Simulation summary

Task: estimate the HSE06 result for Cd2FeHgTe4 (space group Pmm2).
Answer: maximum atom-resolved spin moment 3.524 μ_B

Task: estimate the LDA result for ZrCrSb (space group Pnma).
Answer: maximum atom-resolved spin moment 2.171 μ_B

Q: What does HSE12s give for HfZrVSe6 (space group R3)?
A: The maximum atom-resolved spin moment is 1.903 μ_B.

Task: estimate the HSE12 result for MnNb₂O₆ (manganese niobate) (space group P4₂/mnm).
Answer: maximum atom-resolved spin moment 4.413 μ_B

Q: What does LDA give for CuEuFS (space group P4/nmm) (-1% [001] uniaxial strain)?
A: The maximum atom-resolved spin moment is 6.737 μ_B.

Task: estimate the HSE06 result for ErRbS₂ (space group R3̄m) (+2% [11̄00] uniaxial strain).
Answer: maximum atom-resolved spin moment 2.963 μ_B

Task: estimate the DD-r²SCANH result for F₆Mn₂Pb (space group P3̄1m).
Answer: maximum atom-resolved spin moment 4.673 μ_B

When CrVO4 (CrVO4 type, Cmcm) is measured, the ordered moment is 2.1 μB (for Cr, neutron diffraction).
Task: estimate the PBE0 result for alpha-MnMoO4-type CrVO4 (space group C2/m).
Answer: maximum atom-resolved spin moment 2.825 μ_B